formula, method, remark, harmonic free energy of adsorption at 10 Pa and 200 °C [eV], harmonic free energy of adsorption at 10 Pa and 300 °C [eV], harmonic free energy of adsorption at 10 Pa and 400 °C [eV]
cyclic adsorbate cyclo[CH2CH2CH2CHCH] on a Mo(321) slab, optB88-vdW//rev-vdW-DF2, the same calculation in rev-vdW-DF2 missed its lab check on binding energies, -0.58, -0.31, -0.04
SiHBr3 bound to the silicon-terminated (10-11) face of hexagonal-phase MoSi2, optB88-vdW//rev-vdW-DF2, the same calculation in rev-vdW-DF2 missed its lab check on binding energies, 0.66, 0.91, 1.16
adsorbed Al(CH3)Cl2 on Al/Ni-terminated NiAl(110), optB88-vdW//rev-vdW-DF2, the same calculation in rev-vdW-DF2 missed its lab check on binding energies, -0.28, -0.01, 0.24
HI on Al-terminated θ-CuAl2(001), rev-vdW-DF2, "this method missed its lab check on binding energies; some starts fell apart, so it may be short-lived", 0.71, 0.92, 1.13